First-principles data

Crystal & Space group & System & Functional & Remark & Result & expt. \\
\hline
1T-SnSe$_2$ & - & Lu on the Sn site, 1 in every 9 substituted & HSE06+D3(BJ) & - & theoretical max. energy gap near E$_F$ 0.970 eV; theoretical energy of the lowest unoccupied state relative to the highest occupied state 0.000 eV & undoped SnSe2 (P-3m1): band gap = 1.05 eV (approximate value) \\
Cd3Hg4Te7 & Cm & Ag substituting for Hg (site 2 of 4), 1 in 8 & HSE06 & - & theoretical max. energy gap near E$_F$ 0.451 eV; theoretical energy of the lowest unoccupied state relative to the highest occupied state 0.000 eV & - \\
Li$_2$RhO$_2$F & P-3m1, No. 164 & neutral Rh vacancy defect, cell size N$_{atoms}$ = 54 & HSE06 & - & theoretical max. energy gap near E$_F$ 2.133 eV; theoretical energy of the lowest unoccupied state relative to the highest occupied state 1.026 eV; total spin magnetic moment of the cell 3 Bohr magnetons; largest local spin magnetic moment μ$_{spin}$ 0.262 Bohr magnetons & - \\
Bi$_2$Sb$_4$Se$_3$Te$_6$ & P1, No. 1 & S on the Se site (next to 1 Bi and 5 Sb), 1 in every 6 substituted & M06-SX & - & theoretical max. energy gap near E$_F$ 0.702 eV; theoretical energy of the lowest unoccupied state relative to the highest occupied state 0.702 eV & - \\
Ca$_2$SnO$_4$ & Pbam, No. 55 & Hf on the Sn site, 1 in every 4 substituted & LDA & - & theoretical max. energy gap near E$_F$ 2.737 eV; theoretical energy of the lowest unoccupied state relative to the highest occupied state 2.737 eV & undoped Ca2SnO4 (Pbam): band gap = 5.05 eV \\
ordered W$_{0.8}$Mo$_{0.2}$S$_{1.2}$Te$_{0.8}$ & - & 2D sheet & HISS & - & theoretical max. energy gap near E$_F$ 1.924 eV; theoretical energy of the lowest unoccupied state relative to the highest occupied state 1.924 eV & - \\
ordered Cd$_{0.8}$Hg$_{0.2}$S$_{0.8}$Se$_{0.2}$ & P1, No. 1 & - & GW (G₀W₀@r2SCAN) & - & theoretical max. energy gap near E$_F$ 1.258 eV; theoretical energy of the lowest unoccupied state relative to the highest occupied state 1.258 eV & - \\
AgInTe$_2$ & I-42d, No. 122 & - & r2SCAN & - & theoretical max. energy gap near E$_F$ 0.531 eV; theoretical energy of the lowest unoccupied state relative to the highest occupied state 0.531 eV & band gap = 0.99 eV (300 K, indirect, absorption) \\
Li$_4$CuBr$_5$ & R3m, No. 160 & Cl on the Br site (site 3 of 5), 1 in every 15 substituted & HSE03 & - & theoretical max. energy gap near E$_F$ 3.139 eV; theoretical energy of the lowest unoccupied state relative to the highest occupied state 3.139 eV & - \\
FrAg$_3$S$_2$ & P-3m1, No. 164 & P on the S site, 1 in every 12 substituted & HSE06 & doubtful: a hybrid seldom loses a moment, so this one has probably kept a false state from its start & theoretical max. energy gap near E$_F$ 2.623 eV; theoretical energy of the lowest unoccupied state relative to the highest occupied state 0.000 eV; total spin magnetic moment of the cell 0.000 Bohr magnetons; largest local spin magnetic moment μ$_{spin}$ 0.000 Bohr magnetons & - \\
K$_4$HClBr$_2$ & P2/m, No. 10 & neutral Cu in an interstitial position, cell size N$_{atoms}$ = 32 & HSE06 & - & theoretical max. energy gap near E$_F$ 1.870 eV; theoretical energy of the lowest unoccupied state relative to the highest occupied state 1.870 eV; total spin magnetic moment of the cell 1 Bohr magnetons; largest local spin magnetic moment μ$_{spin}$ 0.091 Bohr magnetons & - \\
Cu$_3$VSe$_2$Te$_2$ & Cmm2, No. 35 & neutral vanadium antisite on the Te site, cell size N$_{atoms}$ = 32 & HSE06 & - & theoretical max. energy gap near E$_F$ 0.833 eV; theoretical energy of the lowest unoccupied state relative to the highest occupied state 0.833 eV; total spin magnetic moment of the cell 5 Bohr magnetons; largest local spin magnetic moment μ$_{spin}$ 3.147 Bohr magnetons & - \\